Computed values

the reaction Ru(EtCp)(dmpd)* → Ru(EtCp)* + dmpd* on Ru(0001) precovered with 7.5 CO per nm², 1.59 nm² cell, dmpd: 2,4-dimethylpentadienyl; rev-vdW-DF2 (remark: the barrier may be too high, as the path starts above the reactants' lowest state; DFT didn't follow the whole path); Ru-C distance in the transition state (breaking bond): 2.42 Å; magnitude of the transition state's imaginary frequency (rigid slab): 327 cm-1; net Bader charge on the adsorbate in the transition state: 0.30 e; zero-point correction to the forward barrier: -0.12 eV